Calculated properties

DFT (r2SCAN) predicts that GdC$_{2}$ (gadolinium dicarbide) (C2/c) has a DOS near E$_{F}$ (about ±0.2 eV) of 0.280 states/eV per atom, an electron spin polarization in an energy window around E$_{F}$ of -9.30 %, a modulus of rigidity (Hill average) of 45.16 GPa, a Young's modulus E in the Hill approximation of 117.5 GPa, a maximum local spin moment of 6.951 μ_B and a Poisson's ratio from the Hill-averaged bulk and shear moduli of 0.300.